Calculated properties

Compound & Space group & Case & Theory & Calculated energy gap [eV] \\
\hline
CdCoF5 & Immm & +1.2% shear strain between [010] and [001] & HSE06 & 3.46 \\
monoclinic Mn$_{3}$Au$_{11}$ & C2/m, no. 12 & - & PBEsol+DMFT & 0.00 \\